Computed values

| compound | space group | system | theory | result |
|---|---|---|---|---|
| orthorhombic Ga3InP3Sb | Amm2, orthorhombic | - | MACE-MPA-0 (machine-learned potential) | bulk modulus 68 GPa |
| rhombohedral GaAlB3N5 | R3m, rhombohedral | at a pressure of 10 GPa | DFT-LDA | computed Eg 2.07 eV |